First-principles data

GGA-PBEsol run on HgCd3Se4 (mercury cadmium selenide) [P-4m2] finished: weighted surface energy of the Wulff shape = 0.257 J/m^2, flatness of the equilibrium crystal habit = 1.74, elongation ratio of the Wulff shape = 1, Wulff shape sphericity Ψ = 0.85, nanoparticle formation energy (size 5 nm) = -0.414 eV per atom